First-principles data

formula; space group; system; functional; Seebeck coefficient with 10²¹ electrons per cm³ at 900 K, with scattering in proportion to the density of states [μV/K]; Seebeck coefficient with 10²¹ holes per cm³ at 900 K, with scattering in proportion to the density of states [μV/K]
PbGeO3; R-3; temperature: 900, bands: hse06, doping: 21; Boltzmann transport with scattering in proportion to the density of states (r2SCAN's bands fitted to HSE06's, with spin-orbit coupling); -127; 26